First-principles data

According to optB88-vdW//rev-vdW-DF2, Si2Cl6(ads) → SiCl2SiCl3(ads) + Cl(ads) on CoSi2(110) with mixed Co/Si termination (remark: not checked against measurements) has an energy change of the surface reaction, each species adsorbed on its own of -1.11 eV.
At the RPBE//r²SCAN+rVV10 level, the reaction O-H* + SiBr4 → O-SiBr3* + HBr (first ligand exchange) on hydroxylated m-HfO2(-111) slab carrying 2.3 terminal OH and 2.3 bridging OH groups per square nanometre (1.31 nm² cell) (remark: not checked against measurements; other bonds change too) shows a ΔE_rxn (separated reactants → separated products) of 0.22 eV and a desorption energy of the gaseous byproduct of -0.98 eV.
At the RPBE//rev-vdW-DF2 level, Al(CH3CH(CH2)CH3)2 → Al(CH3CH(CH2)CH3) + CH3CH(CH2)CH3 (all species adsorbed, RuAl(110), Al/Ru termination) (remark: this method puts whole depositions too far uphill) shows an energy change of the surface reaction, each species adsorbed on its own of -0.42 eV.
According to optB88-vdW//rev-vdW-DF2, the reaction Al(C2H5)2(dmap)* → Al(C2H5)(dmap)* + C2H5* on Al-terminated NiAl(100) (dmap: 1-dimethylamino-2-propoxide) (remark: this method puts whole depositions too far uphill) has an energy change of the surface reaction, each species adsorbed on its own of -0.72 eV.
According to rev-vdW-DF2, the reaction Ni(cyclo[C(CHCH3)CHCHCHCH])(EtCp)* → Ni(EtCp)* + cyclo[C(CHCH3)CHCHCHCH]* on Ni/Si-terminated NiSi(010) (axes b < a < c) (remark: this method puts whole depositions too far uphill; an adsorbate's ring lies on the surface, and has nearly left its metal) has an energy change of the surface reaction, each species adsorbed on its own of -1.64 eV.
According to r²SCAN+rVV10, the etch step (*Si)3CH + F2(g) → (*Si)2CHF + *SiF (F2 breaking the C-Si back bond) on H-terminated 4H-SiC(000-1) (one H per surface C atom) (0.98 nm² cell) (remark: not checked against measurements; on the hexagonally stacked one of this polytype's two terraces) has a ΔE_rxn from isolated reactants to product of -2.19 eV.
At the RPBE//rev-vdW-DF2 level, the formation of Al(CH3)2* and CH3* from Al(CH3)3* on the Al-terminated (110) face of Al3Ta precoated with aluminum at 17.2 at./nm² (1.4 nm² cell) (remark: this method puts whole depositions too far uphill; the surface itself rearranges) shows an energy change of the surface reaction, each species adsorbed on its own of -0.05 eV.
At the rev-vdW-DF2//r²SCAN+rVV10 level, the etch step (*Ge)3GeF + HF(g) + NH3(g) → (*Ge)2GeF2 + *GeH + NH3(g) (HF breaking the Ge-Ge back bond, with NH3 as the proton's relay) on Ge(111), with one H on each top Ge atom (1.25 nm² cell) (remark: not checked against measurements) shows a ΔE (separated reactants → separated products) of 0.34 eV.
At the rev-vdW-DF2//r²SCAN+rVV10 level, the reaction I* + H* → HI(g) (recombinative desorption) at two bonded surface atoms (Si-I and Ge-H) on otherwise hydrogen-terminated Si(110) surface (1.25 nm² cell) (remark: not checked against measurements) shows an E(separated products) − E(initial state) of 2.46 eV, a ΔE_r to the adsorbed state, before desorption of 2.15 eV and a desorption energy of the gaseous byproduct of 0.31 eV.
At the RPBE//rev-vdW-DF2 level, the reaction AlH2(EtCp)* → AlH2* + (EtCp)* on Al-terminated Ni2Al3(10-11) (remark: this method puts whole depositions too far uphill; an adsorbate's ring lies on the surface, and has nearly left its metal) shows an energy change of the surface reaction, each species adsorbed on its own of -0.83 eV.
At the rev-vdW-DF2 level, CH3OH* → CH3* + OH* on PF3-precovered Ru(0001) (2.9 PF3/nm²) (1.02 nm² cell) (remark: not checked against measurements) shows an energy change of the surface reaction, each species adsorbed on its own of -0.80 eV.
According to optB88-vdW//rev-vdW-DF2, the reaction Al(N(CH3)2)I2* → Al(N(CH3)2)I* + I* on Al-terminated D023-ZrAl3(110) (remark: this method puts whole depositions too far uphill) has an energy change of the surface reaction, each species adsorbed on its own of -0.26 eV.